First-principles data

## reduced-density amorphous InGaZnO$_{4}$ (ρ = 5.24 g cm⁻³), Zn atom (bonded to 4 O; 2.40 Å from the defect) at interstitial H (charge +1; as a hydroxyl; nearest metals Zn at 2.4 Å, In at 2.6 Å, Zn at 2.6 Å, Zn at 2.8 Å and In at 2.9 Å)
DFT-r2SCAN results
remark: not checked against measurements; a learned potential made the glass; without the cell's charged background, about 0.2 eV higher per unit of positive charge; with the core hole its sign may differ
initial-state Zn 1s binding-energy shift (relative to its element's mean in the defect-free film): 0.69 eV
initial-state Zn 1s binding-energy shift (relative to the same atom without the defect): 0.55 eV